Crystal  Space group  System  Theory  Mean atomic volume [Å^3/atom]
trigonal Ga3AlP2Sb2  #156  -  r2SCAN  24.4
SnGe3O8  C2/m  -  PBEsol  10.1
monoclinic InAlGa2P3As  #6  -  HSE06  22.3
monoclinic V3GaO8  #8  -2.4% uniaxial strain along [010]  r²SCAN+D3(BJ)  11.1